Simulation summary

| Compound | Symmetry | Case | Functional | Computed band gap [eV] |
|---|---|---|---|---|
| AlBAs2 | P-4m2, No. 115 | - | DFT-HSE06 | 1.2 |
| PbSiGe6 | I-4, No. 82 | (001) in-plane biaxial strain of +3% | DFT-r2SCAN | 0.0 |